{"formula": "pristine (001) facet of C54-type TiSi2", "case": "surface Ti atom (bonded to 8 Si, and to Cl and W of the adsorbate; level with the adsorbate-free surface's top heavy atom; one of 2 alike) beside reacted WCl5 (split into Cl4W (on Si and Ti) and Cl (on Ti)), coverage 0.64 per nm²", "xc": "r2SCAN+rVV10", "remark": "the thin slab distorts; the surface is metastable, as it has a lower form; other products may be lower", "shortest bond length Ti-Si [Å]": 2.58, "longest bond length Ti-Si [Å]": 2.86, "bond length Ti-Cl (to the adsorbate) [Å]": 2.42, "bond length Ti-W (to the adsorbate) [Å]": 3.05}